Calculated properties

Compound, Symmetry, System, Method, Remark, Result
trigonal W2TaTi, P-3m1, +1% [11-20] uniaxial strain, LAK, -, cell volume per atom 17.1 A^3/atom
tetragonal Pb2SSe, P4/nmm, +1.5% biaxial strain parallel to (001), DFT (LDA), -, cell volume per atom 26.9 A^3/atom
MoW2S3Se3, -, "ultrathin sheet, in-plane uniaxial ε = +1.2%, ⊥ shortest lattice translation", DFT-PBEsol, -, a 3.200 angstrom; lattice parameter b 16.83 angstrom; mean distance to the closest neighbouring atom 2.437 angstrom; vertical distance between the top and bottom atoms 3.408 angstrom; min. W–1NN distance 2.391 angstrom; first-shell W bond distance (max.) 2.541 angstrom
tetragonal ZnGe2O3, P4/nmm, -, vdW-DF2, doubtful: it includes the strain energy of another functional's geometry, formation energy -1.21 eV per atom
orthorhombic Pd3Be2, Fmmm, -, DFT-PBE, doubtful: it relaxed to a cell whose proportions differ from the given one's by over 8%, cell volume per atom 12.1 A^3/atom
cubic VNb3N4, Pm-3m, -, revPBE, doubtful, spin polarization P close to the Fermi level 6.83 %
K3ScCl6, Fm-3m, -, SCAN, doubtful, conduction-band effective mass 2.44 m₀
tetragonal Co2EuSi2, I4/mmm, "-3% equibiaxial strain in (001), other strain components zero", MACE-MPA-0 (machine-learned potential), -, E_strained − E_unstrained 27.01 meV/atom; ⟨σ_∥⟩ (tension positive) -9.969 GPa